Task: estimate the r2SCAN result for chalcopyrite silver gallium ditelluride (biaxially strained by +1% in the (001) plane).
Answer: theoretical band-gap energy 0.70 eV
When unstrained AgGaTe2 (chalcopyrite, I-42d) is measured, the band gap is 1.32 eV (300 K).